At the DFT (r2SCAN) level, ordered Sn0.5Ge0.5TlP2 (Fmm2) shows an electronic density of states near the Fermi level (within about 0.2 eV) of 0.184 states/eV per atom.
At the DFT (r2SCAN) level, ScRhSnAl4 intermetallic (P4/mmm) shows an electronic density of states near the Fermi level (within about 0.2 eV) of 0.295 states/eV per atom.